Simulation summary

Within r²SCAN+rVV10, orthorhombic BeSiN₂ (010) covered by cubic PbTe (110) is found to have a work of separation of 0.576 J/m², a shortest distance across of 2.49 Å and an interface dipole of -0.873 eV.
C-doped Al at 700 K was studied in r²SCAN, where its free energy of segregation to grain boundaries equals -0.475 eV, its segregation energy at the deepest site equals -0.771 eV and its volume added per dissolved atom equals 6.55 Å³.